According to r²SCAN, an In atom (bonded to 6 O; to 7 O without the defect; 2.73 Å from the defect) at interstitial H (charge +1; as a hydroxyl; nearest metals Ga at 2.5 Å, Ga at 2.7 Å, In at 2.7 Å, In at 2.7 Å and Ga at 2.8 Å) in amorphous In-Ga oxide (In:Ga = 1:1) (remark: such values missed their lab check, which had only other elements; a learned potential made the glass) has a ¹¹⁵In quadrupolar coupling constant C_Q of -183 MHz and an electric-field-gradient (EFG) asymmetry η of 0.33.

At the LAK on r2SCAN geometries level, an In atom (bonded to 5 O at 2.06 to 2.36 Å) in amorphous indium gallium zinc oxide with an atomic ratio of In:Ga:Zn = 1:3:2 (defect-free, quenched sample 4) (remark: such values missed their lab check, which had only other elements; a learned potential made the glass) shows a ¹¹⁵In quadrupolar coupling constant C_Q of -274 MHz.

At the HSE06 on r2SCAN geometries level, an In atom (bonded to 5 O; 2.87 Å from the defect) at interstitial H (charge +1; as a hydroxyl; nearest metals Zn at 2.5 Å, In at 2.6 Å, In at 2.7 Å, In at 2.9 Å and In at 3.2 Å) in amorphous In-Ga-Zn oxide (In:Ga:Zn = 2:1:1) (remark: such values missed their lab check, which had only other elements; a learned potential made the glass) shows a ¹¹⁵In quadrupolar coupling constant C_Q of -189 MHz.

According to HSE06 on r2SCAN geometries, an In atom (bonded to 6 O at 2.02 to 2.47 Å) in amorphous indium gallium zinc oxide with an atomic ratio of In:Ga:Zn = 3:1:1 (defect-free, quenched sample 1) (remark: such values missed their lab check, which had only other elements; a learned potential made the glass) has a ¹¹⁵In quadrupolar coupling constant C_Q of -432 MHz.

At the r²SCAN level, an In atom (bonded to 5 O; 3.20 Å from the defect) at interstitial H (charge -1; as H on metal; nearest metals Zn at 1.6 Å, Zn at 1.7 Å, In at 3.2 Å, In at 3.2 Å and Ga at 3.3 Å) in am-InGaZnO4 (remark: such values missed their lab check, which had only other elements; a learned potential made the glass; usually not the lowest form at this charge) shows a ¹¹⁵In quadrupolar coupling constant C_Q of -143 MHz and an electric-field-gradient (EFG) asymmetry η of 0.11.

According to LAK on r2SCAN geometries, an In atom (bonded to 5 O and 1 H; to 6 O without the defect; 2.00 Å from the defect) at an O vacancy holding one H (charge -1; as H on metal; the missing O was bonded to 3 In and 1 Ga; nearest metals In at 1.7 Å, Ga at 2.2 Å, In at 2.2 Å, Ga at 2.5 Å and Ga at 3.5 Å) in non-crystalline In-Ga oxide of metal composition In:Ga = 2:1 (remark: such values missed their lab check, which had only other elements; a learned potential made the glass; metals trap two of the electrons, and in HSE06 such forms are almost never as stable as charge +1) has a ¹¹⁵In quadrupolar coupling constant C_Q of 258 MHz.

According to LAK on r2SCAN geometries, an In atom (bonded to 5 O; 3.43 Å from the defect) at an O vacancy holding two H (charge 0; as two H on metals; the missing O was bonded to 2 In, 1 Ga and 1 Zn; nearest metals Zn at 1.9 Å, In at 2.2 Å, Ga at 2.3 Å, In at 2.6 Å and Zn at 3.1 Å) in amorphous In-Ga-Zn oxide (In:Ga:Zn = 2:1:2) (remark: such values missed their lab check, which had only other elements; a learned potential made the glass; includes a lasting rearrangement of the glass) has a ¹¹⁵In quadrupolar coupling constant C_Q of 301 MHz.

At the HSE06 on r2SCAN geometries level, an In atom (bonded to 6 O; 3.44 Å from the defect) at an O vacancy holding two H (charge 0; as two H on metals; the missing O was bonded to 2 In, 1 Ga and 1 Zn; nearest metals In at 1.8 Å, Ga at 2.1 Å, Zn at 2.4 Å, In at 2.4 Å and In at 3.4 Å) in amorphous indium gallium zinc oxide with an atomic ratio of In:Ga:Zn = 2:3:1 (remark: such values missed their lab check, which had only other elements; a learned potential made the glass) shows a ¹¹⁵In quadrupolar coupling constant C_Q of 145 MHz.

According to r2SCAN with semicore states, an In atom (bonded to 5 O at 2.10 to 2.23 Å) in amorphous indium gallium zinc oxide with an atomic ratio of In:Ga:Zn = 2:2:1 (defect-free, quenched sample 5) (remark: such values missed their lab check, which had only other elements; a learned potential made the glass; the sign means little, as η is near 1) has a ¹¹⁵In quadrupolar coupling constant C_Q of -222 MHz.

At the r2SCAN with semicore states level, an In atom (bonded to 5 O at 2.09 to 2.35 Å) in amorphous indium gallium zinc oxide with an atomic ratio of In:Ga:Zn = 3:2:1 (defect-free, quenched sample 2) (remark: such values missed their lab check, which had only other elements; a learned potential made the glass) shows a ¹¹⁵In quadrupolar coupling constant C_Q of 100 MHz.

At the LAK on r2SCAN geometries level, an In atom (bonded to 7 O; 2.79 Å from the defect) at interstitial H (charge +1; as a hydroxyl; nearest metals In at 2.5 Å, In at 2.5 Å, In at 2.7 Å, In at 2.8 Å and In at 2.9 Å) in am-In2O3 (remark: such values missed their lab check, which had only other elements; a learned potential made the glass) shows a ¹¹⁵In quadrupolar coupling constant C_Q of -143 MHz.

According to r²SCAN, an In atom (neighbours O at 2.14, 2.17, 2.25, 2.32 and 2.41 Å; H at 1.81 Å; nearest metal Zn at 3.06 Å; 1.81 Å from the defect) at an O vacancy holding two H (charge 0; as two H on metals; the missing O was bonded to 4 In; nearest metals In at 2.1 Å, In at 2.2 Å, In at 2.2 Å, In at 2.3 Å and Zn at 3.5 Å) in non-crystalline In-Zn oxide of metal composition In:Zn = 1:1 (remark: such values missed their lab check, which had only other elements; a learned potential made the glass) has a ¹¹⁵In quadrupolar coupling constant C_Q of -305 MHz and an electric-field-gradient (EFG) asymmetry η of 0.46.